CeRh$_{2}$As$_{2}$ in P4/nmm, (112) surface by DFT (r2SCAN) => surface energy σ 0.89 J/m²
Sc4Bi3Te in Pm-3m, (100) surface by DFT (r2SCAN) => surface energy σ 0.48 J/m²
full-Heusler Fe$_{2}$VAl, (111) surface, non-spin-polarized by DFT (PBEsol) => surface energy σ 3.73 J/m²
Sc$_{2}$NbCrC$_{3}$ in C2/m, (31-2) surface by DFT (r2SCAN) => surface energy σ 1.53 J/m²
HfZrO4 in P21, (10-2) surface by r2SCAN+rVV10 => surface energy σ 1.77 J/m²
Ag$_{3}$(CO$_{3}$)$_{2}$ in P-1, (110) surface by DFT (r2SCAN) => surface energy σ 0.13 J/m²
CaZn$_{2}$F$_{6}$ in Pbcn, (311) surface by DFT (r2SCAN) => surface energy σ 0.57 J/m²
V3SeCl7 in P63mc, (10-11) surface by DFT (r2SCAN) => surface energy σ 0.28 J/m²